DFT results

| Formula | Symmetry | Case | Theory | Remark | Result |
|---|---|---|---|---|---|
| CH3CH2SH on clean W(110) | - | coverage 0.88 per nm², reacted: split into C2H5S (on W) and H (on W), 1 S-H bond opened | r2SCAN+rVV10 | this method missed its lab check; other products may be lower | E_ads for reactive adsorption from the gas phase (negative if exothermic) -3.74 eV |
| additional Cl atom in a-Ta4N5 | - | in one cell, at the highest saddle of the easiest endless path, with nearby atoms Ta 2.47, N 2.53, N 2.55, Ta 2.55, N 2.58, Ta 2.60, Ta 2.78, N 2.81, Ta 2.81, Ta 2.96 Å away | r²SCAN | a learned potential made the glass | Bader atomic charge q(Cl) -0.77 e; partial atomic volume Ω_Cl (rough estimate) 18.5 Å^3; displacement of the most displaced host atom (N) 1.26 Å |
| HCOOH(ads) → CHOH(ads) + O(ads) on Ru(0001) at a CO precoverage of 5.9 nm⁻² | - | A = 1.02 nm² | harmonic transition-state theory on optB88-vdW//rev-vdW-DF2 | the same calculation in rev-vdW-DF2 missed its lab check on clean surfaces' barriers | decadic logarithm of the forward rate coefficient in s⁻¹ at 200 °C 3.3; decadic logarithm of the forward rate coefficient in s⁻¹ at 300 °C 4.9; decadic logarithm of the forward rate coefficient in s⁻¹ at 400 °C 6.0 |
| Pt(MeCp)Me3 adsorbed on bare C54-TiSi2(001) | - | associative (non-dissociative) adsorption at 0.64 nm⁻² | r2SCAN+rVV10 | partly dissociated, with a bond stretched by over 18%; the thin slab distorts; the surface is metastable, as it has a lower form; at best metastable, as a reacted form is lower in r2SCAN+rVV10 | length of the shortest adsorbate-to-surface C-Ti bond 2.23 Å; length of the shortest adsorbate-to-surface Pt-Si bond 2.41 Å; length of the shortest adsorbate-to-surface H-Ti bond 2.11 Å; largest change in d(Pt–C) from the free to the adsorbed molecule 2.063 Å; largest change in C-C bond length on adsorption 0.044 Å; largest change in d(C–H) from the free to the adsorbed molecule 0.025 Å |
| uncovered (111) face of iridium | - | I atom (bonded to Hf, and to 3 Ir of the surface) of intact adsorbed HfI4, surface coverage 0.98 nm⁻² | PBEsol ΔSCF on r2SCAN+rVV10 geometries | not checked against measurements; partly dissociated, with a bond stretched by over 18%; at best metastable, as a reacted form is lower | I 3d5/2 BE shift (after adding the work function of the surface without adsorbates, reference: I attached to Hf in HfI4 vapor) -0.64 eV |
| C at the Rh/TaN coincidence phase boundary, (111) plane of Rh against the N-terminated (0001) plane of WC-type TaN | - | 1 solute per 1.00 nm², 16:13 surface unit cell match, twist angle 13.9°, TaN strain 1.5% and 1.5% | r²SCAN | this method missed its lab check; an idealized interface, with no sites tried inside the TaN; the host has moments that may be an artifact; the fracture surfaces are metastable | solute-induced change in the work of separation per solute atom in the Rice-Wang model, solute on the TaN side after fracture (negative = embrittling) 0.55 eV; segregation-induced change in W_sep per unit area (solute staying on the TaN fracture surface) 0.09 J m⁻² |
| calcium and tantalum co-doped AlN, rocksalt phase, at 4.17% and 2.08% of the cation sites, respectively | - | zero stress, one Al45Ca2TaN48 special quasirandom structure (SQS) | GGA-PBEsol | the same calculation in HSE06 missed its lab check | calculated energy band gap (counting any defect levels) 2.09 eV |
| molybdenum monocarbide (MoC) | P-6m2, No. 187 | slip by 1/3[2-1-10] on the (01-11) plane | r²SCAN | not checked against measurements | unstable stacking-fault energy, also relaxed sideways 2362 mJ/m²; fraction of the full slip at which the generalized stacking fault energy peaks, also relaxed laterally 0.4 |
| β-Ga2O3 (C2/m) with Sb on 4.17% of the Ga sites (1.6×10²¹ cm⁻³) | - | periodic array of neutral dopants, site beside 6 O, at the undoped r2SCAN lattice, site symmetry m, no spin-orbit coupling | TASK on r2SCAN geometries | not checked against measurements; another form is close in energy, and other methods may prefer it | valence-band shift ΔEv relative to the undoped crystal, aligned at the host cores -0.026 eV; band-unfolding weight of the VBM state 94 %; atom-projected weight of Sb at the valence band edge EV 0.3 % |
| amorphous SiO2 surface with an OH density of 4.1 nm⁻² | - | reaction O-SiH2I* + H2O → O-SiH2(OH)* + HI (co-reactant's ligand exchange; following O-H* + SiH2I2 → O-SiH2I* + HI; the grafted Si is bonded to one O of the surface), surface supercell of 1.45 nm² | r2SCAN+rVV10 | not checked against measurements; one patch of a glass that a learned potential made | ΔE_ads before reaction (negative if bound) -0.55 eV; overall reaction energy, from separated reactants to separated products -0.30 eV; E_rxn with the gaseous product still adsorbed, relative to the separated reactants -0.68 eV; desorption energy of the volatile product 0.37 eV |
| free-standing (101) slab of polar orthorhombic (Pca21) HfO2 with 8 cation layers | - | polar c axis, coverage of 1 HCl per 36 Å² on each face | r2SCAN on r2SCAN+rVV10 geometries | not checked against measurements; includes the effect of the field from its faces' net charge; it may have no barrier to the lower form; only metastable | surface excess energy per unit area relative to the parent crystal and gaseous HCl at 0 K, averaged over both sides 0.869 J m⁻²; formation energy relative to monoclinic P21/c bulk and gas-phase HCl at 0 K 308.5 meV per cation; total-energy change on adsorption per HCl added to the pristine slab (negative if stabilizing) -2.792 eV |
| zinc-blende GaP | F-43m | O on P's site, charge 0, spin 1/2, about C3v symmetry, nucleus: P with 4 Ga at 2.36 Å, 5.95 Å from the atom with the most spin, mean of 3 alike | HSE06 | the isotropic part lacks core polarization | ³¹P Fermi contact hyperfine constant 51.8 MHz; axial hyperfine parameter b of phosphorus-31 (with A∥ = a + 2b) 4.96 MHz |